DFT results

| Compound | Symmetry | Case | measured | Method | Result |
|---|---|---|---|---|---|
| CaBeGe | P4/nmm | - | - | r2SCAN meta-GGA | ρ 3.62 g/cm3; E<sub>hull</sub> (compound itself excluded from the hull) 66 meV/atom; E<sub>coh</sub> per atom 3.70 eV per atom; N(E<sub>F</sub>) 0.10 per eV per atom |
| double perovskite Ba<sub>2</sub>InSbO<sub>6</sub> | - | - | Ba2InSbO6 (tetragonal): density 7.33 g/cm³ | r2SCAN meta-GGA | ρ 7.07 g/cm3; E<sub>hull</sub> (compound itself excluded from the hull) -72 meV/atom; E<sub>coh</sub> per atom 4.99 eV per atom |
| FeO | I4/mmm | - | FeO (wüstite, Fm-3m): density 5.7 g/cm³ | r²SCAN+U+rVV10 | ρ 5.82 g/cm3; E<sub>hull</sub> (compound itself excluded from the hull) 20 meV/atom |
| Y<sub>5</sub>Ge<sub>2</sub>Sb<sub>2</sub> | Cmce | - | - | r²SCAN+rVV10 | ρ 5.85 g/cm3; E<sub>hull</sub> (compound itself excluded from the hull) 7 meV/atom; E<sub>coh</sub> per atom 5.10 eV per atom; N(E<sub>F</sub>) 0.77 per eV per atom |
| VTcC | Pca2<sub>1</sub> | - | - | r2SCAN meta-GGA | ρ 7.98 g/cm3; E<sub>coh</sub> per atom 6.51 eV per atom; N(E<sub>F</sub>) 0.614 per eV per atom |
| NbVO<sub>5</sub> | P4/n | - | - | r²SCAN+U+rVV10 | ρ 4.16 g/cm3; E<sub>hull</sub> (compound itself excluded from the hull) -18 meV/atom |
| Bi<sub>3</sub>AsO<sub>6</sub> | P-1 | - | - | r2SCAN meta-GGA | ρ 7.33 g/cm3; E<sub>coh</sub> per atom 3.97 eV per atom |
| Cu<sub>2</sub>Se | Pnma | without spin polarization | Cu2Se (cubic, Fm-3m): density 6.749 g/cm³ (303 K); Cu2Se (phase not stated): cohesive energy 3.34 eV per atom (heats of formation) | r2SCAN meta-GGA | ρ 6.91 g/cm3; E<sub>coh</sub> per atom 3.53 eV per atom |